Computed values

According to CCSD(T)//ωB97X-D3(BJ), the gas-phase dissociative electron attachment e⁻ + Si(CF3)F2 → SiF2⁻ + CF3 (remark: not checked against measurements) has a thermochemical threshold at 0 K of 1.15 eV.

At the B2GP-PLYP-D3(BJ)//ωB97X-D3(BJ) level, electron-attachment-induced OAc loss from gas-phase GeCl3(OAc) giving GeCl3⁻ (remark: not checked against measurements) shows a thermochemical threshold at 0 K of -0.02 eV.

According to B2GP-PLYP-D3(BJ)//ωB97X-D3(BJ), the gas-phase dissociative ionization e⁻ + Ta(OH)4 → Ta(OH)3⁺ + OH + 2 e⁻ (remark: not checked against measurements) has a thermochemical threshold at 0 K of 10.66 eV.

According to ωB97M-V//ωB97X-D3(BJ), the gas-phase dissociative ionization e⁻ + SbH2Et → SbHEt + H⁺ + 2 e⁻ (remark: not checked against measurements) has a thermochemical threshold at 0 K of 16.26 eV.

According to CCSD(T)//ωB97X-D3(BJ), the gas-phase dissociative ionization e⁻ + BMe2(O2CH) → BMe2⁺ + O2CH + 2 e⁻ (remark: not checked against measurements) has a thermochemical threshold at 0 K of 11.89 eV.

According to B2GP-PLYP-D3(BJ)//ωB97X-D3(BJ), the In⁺ + SiH3 + 2e⁻ product channel in the electron ionization of gas-phase In(SiH3) (remark: not checked against measurements) has a thermochemical threshold at 0 K of 7.80 eV.

At the r2SCAN-D4//ωB97X-D3(BJ) level, the gas-phase dissociative electron attachment e⁻ + Nb(OEt)4 → Nb(OEt)3 + OEt⁻ (remark: not checked against measurements) shows a thermochemical threshold at 0 K of 2.44 eV.

At the PBE0-D3(BJ)//ωB97X-D3(BJ) level, the gas-phase EI fragmentation pathway FeCl2(CO)2 + e⁻ → [FeCl2(CO)]⁺ + CO + 2e⁻ (remark: not checked against measurements) shows a thermochemical threshold at 0 K of 10.01 eV.

At the PBE0-D3(BJ)//ωB97X-D3(BJ) level, gas-phase negative ion formation via e⁻ + C2F3 → CF2C⁻ + F (parent molecule: trifluorovinyl radical) (remark: not checked against measurements) shows a thermochemical threshold at 0 K of 2.36 eV.

At the r2SCAN-D4//ωB97X-D3(BJ) level, gas-phase negative ion formation via e⁻ + NbOBr3 → NbBr3⁻ + O (remark: not checked against measurements) shows a thermochemical threshold at 0 K of 5.46 eV.

According to B2GP-PLYP-D3(BJ)//ωB97X-D3(BJ), the gas-phase dissociative electron attachment e⁻ + GaMe(OMe)2 → GaMe(OMe) + OCH3⁻ (remark: not checked against measurements) has a thermochemical threshold at 0 K of 2.40 eV.

According to ωB97M-V//ωB97X-D3(BJ), e + CH2FCH2 → H + C2H3F+ + 2e (dissociative ionization, gas phase) (parent molecule: 2-fluoroethyl radical) (remark: not checked against measurements) has a thermochemical threshold at 0 K of 11.45 eV.

According to r2SCAN-D4//ωB97X-D3(BJ), the gas-phase dissociative ionization e⁻ + MeCp → C5H4 (SMILES [C]1C=CC=C1) + CH3⁺ + 2 e⁻ (parent molecule: methylcyclopentadienyl radical) (remark: not checked against measurements) has a thermochemical threshold at 0 K of 14.36 eV.

According to r2SCAN-D4//ωB97X-D3(BJ), the dissociative (e,2e) reaction of gas-phase MoSCl2 leading to neutral MoSCl and the Cl⁺ ion (remark: not checked against measurements) has a thermochemical threshold at 0 K of 17.25 eV.

At the ωB97M-V//ωB97X-D3(BJ) level, the gas-phase dissociative electron attachment e⁻ + AlMe3(NH3) → AlMe2(NH3) + CH3⁻ (remark: not checked against measurements) shows a thermochemical threshold at 0 K of 3.75 eV.

At the ωB97M-V//ωB97X-D3(BJ) level, the gas-phase dissociative electron attachment e⁻ + HfF4(AsH3) → HfF3(AsH3) + F⁻ (remark: not checked against measurements) shows a thermochemical threshold at 0 K of 3.68 eV.

At the CCSD(T)//ωB97X-D3(BJ) level, the gas-phase dissociative ionization e⁻ + InMe(SH) → In(SH)⁺ + CH3 + 2 e⁻ (remark: not checked against measurements) shows a thermochemical threshold at 0 K of 9.34 eV.

According to PBE0-D3(BJ)//ωB97X-D3(BJ), the gas-phase dissociative ionization e⁻ + RuI(CO)3 → RuI(CO)2 + CO⁺ + 2 e⁻ (remark: not checked against measurements) has a thermochemical threshold at 0 K of 15.41 eV.

At the ωB97M-V//ωB97X-D3(BJ) level, the gas-phase dissociative ionization e⁻ + AsH2(CF3) → AsH2 + CF3⁺ + 2 e⁻ (remark: not checked against measurements) shows a thermochemical threshold at 0 K of 11.67 eV.

According to r2SCAN-D4//ωB97X-D3(BJ), the gas-phase dissociative electron attachment e⁻ + RuCl2Br → RuCl2⁻ + Br (remark: not checked against measurements) has a thermochemical threshold at 0 K of -0.13 eV.

At the B2GP-PLYP-D3(BJ)//ωB97X-D3(BJ) level, the gas-phase ion-pair formation e⁻ + IrHF2 → IrHF⁺ + F⁻ + e⁻ (remark: not checked against measurements) shows a thermochemical threshold at 0 K of 10.78 eV.

At the ωB97M-V//ωB97X-D3(BJ) level, the dissociative (e,2e) reaction of gas-phase BiBr2 leading to neutral BiBr and the Br⁺ ion (remark: not checked against measurements) shows a thermochemical threshold at 0 K of 13.90 eV.

According to ωB97M-V//ωB97X-D3(BJ), the gas-phase dissociative ionization e⁻ + GeCl2(OiPr) → GeCl2 + OiPr⁺ (rearranged) + 2 e⁻ (remark: not checked against measurements) has a thermochemical threshold at 0 K of 7.26 eV.

According to PBE0-D3(BJ)//ωB97X-D3(BJ), the gas-phase dissociative ionization e⁻ + SnH2Me2 → SnH2Me⁺ + CH3 + 2 e⁻ (remark: not checked against measurements) has a thermochemical threshold at 0 K of 9.97 eV.

According to PBE0-D3(BJ)//ωB97X-D3(BJ), the gas-phase ion-pair formation e⁻ + Ir(allyl)(CO)2 → Ir(CO)2⁻ + allyl⁺ + e⁻ (remark: not checked against measurements) has a thermochemical threshold at 0 K of 9.60 eV.

According to PBE0-D3(BJ)//ωB97X-D3(BJ), the gas-phase dissociative electron attachment e⁻ + As(OMe)2 → As(OMe)⁻ + OCH3 (remark: not checked against measurements) has a thermochemical threshold at 0 K of 2.04 eV.

According to CCSD(T)//ωB97X-D3(BJ), the gas-phase EI fragmentation pathway BCl3(NH3) + e⁻ → [BCl3]⁺ + NH3 + 2e⁻ (remark: not checked against measurements) has a thermochemical threshold at 0 K of 12.54 eV.

According to B2GP-PLYP-D3(BJ)//ωB97X-D3(BJ), the gas-phase dissociative ionization e⁻ + Rh(thd) → Rh + thd⁺ (rearranged) + 2 e⁻ (thd: 2,2,6,6-tetramethyl-3,5-heptanedionato) (remark: not checked against measurements; a ground state's spin is unsure; an atom's spin-orbit lowering may be too small) has a thermochemical threshold at 0 K of 9.36 eV.

At the r2SCAN-D4//ωB97X-D3(BJ) level, dissociative electron capture by SrF to give Sr + F⁻ in the gas phase (remark: not checked against measurements) shows a thermochemical threshold at 0 K of 2.58 eV.

At the CCSD(T)//ωB97X-D3(BJ) level, the gas-phase ion-pair dissociation e⁻ + VO2(OH) → VO(OH)⁺ + O⁻ + e⁻ (remark: not checked against measurements; some of this molecule's thresholds have a large triples correction) shows a thermochemical threshold at 0 K of 12.59 eV.

At the B2GP-PLYP-D3(BJ)//ωB97X-D3(BJ) level, the gas-phase dissociative electron attachment e⁻ + SnOCl → SnCl + O⁻ (remark: not checked against measurements) shows a thermochemical threshold at 0 K of 1.92 eV.

At the CCSD(T)//ωB97X-D3(BJ) level, the gas-phase dissociative electron attachment e⁻ + SiMeBr3 → SiBr3 + CH3⁻ (remark: not checked against measurements) shows a thermochemical threshold at 0 K of 3.80 eV.